Simulation summary

## AgCu2TaS4 (P-42m), 600 K
DFT-r2SCAN results
cubic force at classical thermal amplitudes (% of harmonic): 27
percent 4-phonon contribution to τ⁻¹ of heat-carrying phonons: 30
percentage of lattice thermal conductivity from wave-like tunnelling: 8